With DFT-r2SCAN, we obtain for Ni8SiP2 (Immm, orthorhombic) (remark: the crystal is unstable) an energy given off on taking up solid Mg of 2.06 eV per Mg atom.